DFT results

transition state for diffusion of N into the Al-terminated γ-TiAl(110) surface, indices of the four-atom cell, the most weakly bound atom of an adsorbed layer of 4.4 N atoms/nm² (3 per cell), with the others left on the surface, between its most stable site up to 2.15 Å deep and that 2.15 to 5 Å deep
functional: rev-vdW-DF2
vertical position of N above the clean surface's outermost atoms: -1.97 Å
minimum N–Al interatomic distance: 1.87 Å
minimum N–Ti interatomic distance: 1.98 Å
distance d_N–N to the nearest neighbouring N of the overlayer: 2.81 Å
Bader effective charge of N: -2.17 e

N_i beneath the ferromagnetic Co(0001) surface, the most weakly bound atom of an adsorbed layer of 10.5 N atoms/nm² (5 per cell), with the others left on the surface, most stable site 2.15 to 4.3 Å deep
functional: rev-vdW-DF2
vertical position of N above the clean surface's outermost atoms: -2.87 Å
minimum N–Co interatomic distance: 1.82 Å
distance d_N–N to the nearest neighbouring N of the overlayer: 4.35 Å
Bader effective charge of N: -1.06 e
change in slab magnetic moment: -10.1 μ_B